First-principles data

With hybrid DFT (HSE06), we obtain for the La–F complex (La_Ca–F_i) in alpha-CaF2 (most stable geometry for each charge state) (remark: not checked against measurements) a change in defect formation energy at -1.5% volumetric strain under hydrostatic deformation, charge state 0 of 114 meV, a change in defect formation energy at +1.5% volumetric strain under hydrostatic deformation, charge state 0 of -108 meV, a change in defect formation energy at -2% biaxial strain in the (001) plane, most favorable orientation, charge state 0 of 208 meV, a change in defect formation energy at +2% biaxial strain in the (001) plane, most favorable orientation, charge state 0 of -237 meV, a change in defect formation energy at -1% strain under uniaxial stress along [110] for charge state 0, most favorable orientation of 29 meV and a change in defect formation energy at +1% strain under uniaxial stress along [110] for charge state 0, most favorable orientation of -29 meV. With hybrid DFT (HSE06), we obtain for the Ga–Cr complex (Ga_Si–Cr_i) in Si (most stable geometry for each charge state) a formation energy change ΔE_form at the VBM for defect charge +1 and a -1.5% hydrostatic change in cell volume of 106 meV, a formation energy change ΔE_form at the VBM for defect charge +1 and a +1.5% hydrostatic change in cell volume of -103 meV, a formation energy shift for q = +1 at EF = EV under -2% in-plane biaxial strain on (001), energetically preferred orientation of 184 meV, a formation energy shift for q = +1 at EF = EV under +2% in-plane biaxial strain on (001), energetically preferred orientation of -76 meV, a formation enthalpy change of the defect in charge state +1 with uniaxial loading along [110] to -1% strain, preferred orientation, Fermi energy at the valence-band edge of 78 meV and a formation enthalpy change of the defect in charge state +1 with uniaxial loading along [110] to +1% strain, preferred orientation, Fermi energy at the valence-band edge of -22 meV. With hybrid DFT (HSE06), we obtain for Mn on Ga's site next to interstitial F in wurtzite GaN (space group P63mc) (in its lowest form at each charge) (remark: not checked against measurements) a formation energy change ΔE_form at the VBM for defect charge -1 and a -1.5% hydrostatic change in cell volume of 172 meV, a formation energy change ΔE_form at the VBM for defect charge -1 and a +1.5% hydrostatic change in cell volume of -167 meV, a change in defect formation energy at -2% biaxial strain in the (001) plane for charge state -1, with the Fermi level at the VBM of 249 meV, a change in defect formation energy at +2% biaxial strain in the (001) plane for charge state -1, with the Fermi level at the VBM of -398 meV, a formation enthalpy change of the defect in charge state -1 with uniaxial loading along [100] to -1% strain, preferred orientation, Fermi energy at the valence-band edge of -3 meV and a formation enthalpy change of the defect in charge state -1 with uniaxial loading along [100] to +1% strain, preferred orientation, Fermi energy at the valence-band edge of -97 meV. Calculations on the P–P complex (PSi–PSi) in hafnon (HfSiO4) (most stable geometry for each charge state) with hybrid DFT (HSE06) (remark: not checked against measurements) yield a change in defect formation energy at -1.5% volumetric strain under hydrostatic deformation, charge state 0 of 54 meV, a change in defect formation energy at +1.5% volumetric strain under hydrostatic deformation, charge state 0 of -68 meV, a ΔE_form (-2% biaxial strain, (001) plane, q = 0) of 1 meV, a ΔE_form (+2% biaxial strain, (001) plane, q = 0) of -80 meV, a change in defect formation energy at -1% strain under uniaxial stress along [100] for charge state 0, most favorable orientation of 0 meV and a change in defect formation energy at +1% strain under uniaxial stress along [100] for charge state 0, most favorable orientation of -12 meV. With hybrid DFT (HSE06), we obtain for the S–Zr complex (SO–ZrHf) in monoclinic HfO2 (most stable geometry for each charge state) (remark: not checked against measurements) a formation energy change ΔE_form at the VBM for defect charge +2 and a -1.5% hydrostatic change in cell volume of 131 meV, a formation energy change ΔE_form at the VBM for defect charge +2 and a +1.5% hydrostatic change in cell volume of -162 meV, a change in defect formation energy at -2% biaxial strain in the (001) plane for charge state +2, with the Fermi level at the VBM of 343 meV, a change in defect formation energy at +2% biaxial strain in the (001) plane for charge state +2, with the Fermi level at the VBM of -420 meV, a change in defect formation energy at -1% strain under uniaxial stress along [100], charge state +2, Fermi level at the VBM of 5 meV and a change in defect formation energy at +1% strain under uniaxial stress along [100], charge state +2, Fermi level at the VBM of -11 meV. With hybrid DFT (HSE06), we obtain for the Hf–Li complex (HfAl–LiAl) in AlN (most stable geometry for each charge state) (remark: not checked against measurements) a change in defect formation energy at -1.5% volumetric strain under hydrostatic deformation, charge state 0 of 206 meV, a change in defect formation energy at +1.5% volumetric strain under hydrostatic deformation, charge state 0 of -208 meV, a ΔE_form (-2% biaxial strain, (001) plane, q = 0) of 573 meV, a ΔE_form (+2% biaxial strain, (001) plane, q = 0) of -668 meV, a change in defect formation energy at -1% strain under uniaxial stress along [100] for charge state 0, most favorable orientation of 93 meV and a change in defect formation energy at +1% strain under uniaxial stress along [100] for charge state 0, most favorable orientation of -126 meV. Calculations on a Sb dopant on an In site (SbIn) in InP (most stable geometry for each charge state) with hybrid DFT (HSE06) yield a formation energy change ΔE_form at the VBM for defect charge +2 and a -1.5% hydrostatic change in cell volume of 38 meV, a formation energy change ΔE_form at the VBM for defect charge +2 and a +1.5% hydrostatic change in cell volume of -37 meV, a change in defect formation energy at -2% biaxial strain in the (001) plane for charge state +2, with the Fermi level at the VBM of 193 meV, a change in defect formation energy at +2% biaxial strain in the (001) plane for charge state +2, with the Fermi level at the VBM of 204 meV, a change in defect formation energy at -1% strain under uniaxial stress along [110], charge state +2, Fermi level at the VBM of 114 meV and a change in defect formation energy at +1% strain under uniaxial stress along [110], charge state +2, Fermi level at the VBM of 52 meV. Calculations on Si on La's site next to Sr on La's site in hexagonal La2O3 (space group P-3m1) (in its lowest form at each charge) with hybrid DFT (HSE06) (remark: not checked against measurements) yield a formation energy change ΔE_form at the VBM for defect charge -2 and a -1.5% hydrostatic change in cell volume of 86 meV, a formation energy change ΔE_form at the VBM for defect charge -2 and a +1.5% hydrostatic change in cell volume of -115 meV, a change in defect formation energy at -2% biaxial strain in the (001) plane for charge state -2, with the Fermi level at the VBM of 13 meV, a change in defect formation energy at +2% biaxial strain in the (001) plane for charge state -2, with the Fermi level at the VBM of -427 meV, a formation enthalpy change of the defect in charge state -2 with uniaxial loading along [100] to -1% strain, preferred orientation, Fermi energy at the valence-band edge of -67 meV and a formation enthalpy change of the defect in charge state -2 with uniaxial loading along [100] to +1% strain, preferred orientation, Fermi energy at the valence-band edge of -64 meV. Calculations on Mg on Zr's site next to Y on Zr's site in monoclinic ZrO2 (space group P21/c) (in its lowest form at each charge) with hybrid DFT (HSE06) (remark: the supercell may bias an open shell's anisotropy; not checked against measurements) yield a change in defect formation energy at -1.5% volumetric strain under hydrostatic deformation, charge state 0 of 118 meV, a change in defect formation energy at +1.5% volumetric strain under hydrostatic deformation, charge state 0 of -101 meV, a ΔE_form (-2% biaxial strain, (001) plane, q = 0) of 124 meV, a ΔE_form (+2% biaxial strain, (001) plane, q = 0) of -217 meV, a ΔEf (q = 0) at -1% strain under uniaxial stress along [100] of 68 meV and a ΔEf (q = 0) at +1% strain under uniaxial stress along [100] of -66 meV. Calculations on the Ca–Ge complex (CaGa–GeGa) in monoclinic Ga2O3 (most stable geometry for each charge state) with hybrid DFT (HSE06) (remark: the supercell may bias an open shell's anisotropy; not checked against measurements) yield a formation energy change ΔE_form at the VBM for defect charge +1 and a -1.5% hydrostatic change in cell volume of 204 meV, a formation energy change ΔE_form at the VBM for defect charge +1 and a +1.5% hydrostatic change in cell volume of -210 meV, a change in defect formation energy at -2% biaxial strain in the (001) plane for charge state +1, with the Fermi level at the VBM of 403 meV, a change in defect formation energy at +2% biaxial strain in the (001) plane for charge state +1, with the Fermi level at the VBM of -353 meV, a change in defect formation energy at -1% strain under uniaxial stress along [100], charge state +1, Fermi level at the VBM of 50 meV and a change in defect formation energy at +1% strain under uniaxial stress along [100], charge state +1, Fermi level at the VBM of -48 meV. Calculations on Mo at an interstitial site (Mo_i) in GaAs (most stable geometry for each charge state) with hybrid DFT (HSE06) yield a formation energy change ΔE_form at the VBM for defect charge +2 and a -1.5% hydrostatic change in cell volume of 85 meV, a formation energy change ΔE_form at the VBM for defect charge +2 and a +1.5% hydrostatic change in cell volume of -79 meV, a formation energy shift for q = +2 at EF = EV under -2% in-plane biaxial strain on (001), energetically preferred orientation of 269 meV, a formation energy shift for q = +2 at EF = EV under +2% in-plane biaxial strain on (001), energetically preferred orientation of 126 meV, a formation enthalpy change of the defect in charge state +2 with uniaxial loading along [110] to -1% strain, preferred orientation, Fermi energy at the valence-band edge of 140 meV and a formation enthalpy change of the defect in charge state +2 with uniaxial loading along [110] to +1% strain, preferred orientation, Fermi energy at the valence-band edge of 30 meV. Calculations on the Al–Ga complex (AlSi–GaSi) in alpha-quartz SiO2 (space group P3221, trigonal) (most stable geometry for each charge state) with hybrid DFT (HSE06) (remark: the pair may not be bound; not checked against measurements) yield a formation energy change ΔE_form at the VBM for defect charge -2 and a -1.5% hydrostatic change in cell volume of 50 meV, a formation energy change ΔE_form at the VBM for defect charge -2 and a +1.5% hydrostatic change in cell volume of -53 meV, a change in defect formation energy at -2% biaxial strain in the (001) plane for charge state -2, with the Fermi level at the VBM of 154 meV, a change in defect formation energy at +2% biaxial strain in the (001) plane for charge state -2, with the Fermi level at the VBM of -179 meV, a formation enthalpy change of the defect in charge state -2 with uniaxial loading along [100] to -1% strain, preferred orientation, Fermi energy at the valence-band edge of 26 meV and a formation enthalpy change of the defect in charge state -2 with uniaxial loading along [100] to +1% strain, preferred orientation, Fermi energy at the valence-band edge of -77 meV.